Computed values

LDA run on cubic Sn3SiC4 (P-43m, no. 215) (remark: doubtful: it includes the strain energy of another functional's geometry) finished: formation energy from the elements = 0.62 eV atom⁻¹
GGA-PBEsol run on tetragonal VEuS4 (I41/amd, no. 141) finished: formation energy from the elements = -1.10 eV atom⁻¹
GGA-PBE run on Hf3S5Te, nanosheet finished: formation energy from the elements = -1.46 eV atom⁻¹
PET-OMat-S (machine-learned potential) run on rhombohedral GaB3As4 (R3m, no. 160) finished: formation energy from the elements = 0.07 eV atom⁻¹
WC run on Zn5Se2Te3 (Cm) (remark: doubtful: it includes the strain energy of another functional's geometry) finished: formation energy from the elements = -0.39 eV atom⁻¹
GGA-PBE run on tetragonal TaBiPb2O6 (P4/mmm, no. 123) finished: formation energy from the elements = -1.49 eV atom⁻¹
GGA-PBEsol run on Sn2NbSTe4Se, nanosheet finished: formation energy from the elements = -0.27 eV atom⁻¹
MACE-MPA-0 (machine-learned potential) run on orthorhombic lanthanum orthotantalate finished: formation energy from the elements = -3.43 eV atom⁻¹
LDA run on trigonal Ga7InSe8 (P3m1, no. 156) (remark: doubtful: it includes the strain energy of another functional's geometry) finished: formation energy from the elements = -0.55 eV atom⁻¹
GGA-PBEsol run on rhombohedral Ge4S3Se (R-3m, no. 166) finished: formation energy from the elements = -0.26 eV atom⁻¹
SevenNet-0+D3(BJ) (machine-learned potential) run on Mg2Zn3O5 (R3m) finished: formation energy from the elements = -1.98 eV atom⁻¹
r²SCAN run on trigonal In3Au2Ag (P3m1, no. 156) (remark: doubtful: it includes the strain energy of another functional's geometry) finished: formation energy from the elements = -0.03 eV atom⁻¹
revTPSS run on rhombohedral RuPbP2 (R3m, no. 160) (remark: doubtful: it includes the strain energy of another functional's geometry) finished: formation energy from the elements = 0.25 eV atom⁻¹
SevenNet-0 (machine-learned potential) run on monoclinic PtHfS2Se2 (P2/m, no. 10) (remark: doubtful: it includes the strain energy of another functional's geometry) finished: formation energy from the elements = -0.85 eV atom⁻¹
GGA-PBEsol run on trigonal Rh3Pt7 (P3m1, no. 156) finished: formation energy from the elements = 0.06 eV atom⁻¹
GGA-PBE run on tetragonal Co5B2Si (I4/mcm, no. 140) finished: formation energy from the elements = -0.34 eV atom⁻¹
rSCAN run on monoclinic In8P7As (Cm, no. 8) (remark: doubtful: it includes the strain energy of another functional's geometry) finished: formation energy from the elements = -0.25 eV atom⁻¹
r2SCAN+D3(BJ)-ATM run on cubic trihafnium tetranitride (I-43d, no. 220) finished: formation energy from the elements = -1.69 eV atom⁻¹
GGA-PBEsol run on Ni2FeCl6, nanosheet finished: formation energy from the elements = -0.69 eV atom⁻¹
GGA-PBEsol run on cubic Ga3TiN4 (Pm-3m, no. 221) (remark: doubtful: it includes the strain energy of another functional's geometry) finished: formation energy from the elements = -0.70 eV atom⁻¹
vdW-DF2 run on rutile NbO2 (P42/mnm) finished: formation energy from the elements = -2.85 eV atom⁻¹ [lab value: formation enthalpy -797 kJ/mol, or -2.75 eV/atom (rutile type)]
GGA-PBEsol run on trigonal AlGaAsSb (P3m1, no. 156) finished: formation energy from the elements = -0.18 eV atom⁻¹
GGA-PBEsol run on W2CuPt (Pmm2) finished: formation energy from the elements = 0.03 eV atom⁻¹
r²SCAN run on TaMoPt2 (Pmm2) finished: formation energy from the elements = -0.53 eV atom⁻¹